Simulation summary

Q: What does r2SCAN+rVV10 shifted to the HSE06 gap give for C5H3Ag2N3O5 [P2_1/c]?
A: The refractive index at 589 nm (at 45° from a) is 1.81, the refractive index at 589 nm (along b) is 1.94 and the refractive index at 589 nm (at 41° from c) is 2.10.

Q: What does r2SCAN meta-GGA give for Na3Ce2ScS6 (sodium cerium scandium sulfide) [C2/m]?
A: The energy of formation is -2.05 eV/atom.

Task: estimate the r2SCAN meta-GGA result for the Ti-Co-Cu compound TiCoCu [Cmcm].
Answer: interband ε2 (3 eV) 17 and interband ε2 (5 eV) 7.5

Task: estimate the r2SCAN meta-GGA result for NaZnAs (sodium zinc arsenide) [P4/nmm].
Answer: mean Bader charge (Na) 0.83 e, mean Bader charge (Zn) 0.49 e and mean Bader charge (As) -1.32 e

Q: What does r2SCAN meta-GGA give for La2CuGe (lanthanum copper germanide) [P2_1/m]?
A: The elastic constant (C11) is 83.9 GPa, the elastic constant (C12) is 31.6 GPa, the elastic constant (C13) is 42.6 GPa, the elastic constant (C22) is 99.9 GPa, the elastic constant (C23) is 40.8 GPa and the elastic constant (C33) is 75.4 GPa.

Task: estimate the r2SCAN meta-GGA result for the Sr-Cu-Ag-Sn compound SrCuAgSn2 [I-4m2].
Answer: permittivity at 633 nm (ε1) 4.6 and permittivity at 633 nm (ε2) 12

Task: estimate the r2SCAN meta-GGA result for BaCuF5 (barium copper fluoride) [Imma].
Answer: computed band gap 1.42 eV

Q: What does r2SCAN meta-GGA give for Ba4Pt3O9 [P1]?
A: The electrons per atom (filled shells, Ba 5p) is 5.9, the band centre from the valence band top (filled shells, Ba 5p) is -11.92 eV, the electrons per atom (filled shells, Pt 5d) is 7.9, the band centre from the valence band top (filled shells, Pt 5d) is -3.43 eV, the electrons per atom (filled shells, O 2p) is 5.0 and the band centre from the valence band top (filled shells, O 2p) is -3.42 eV.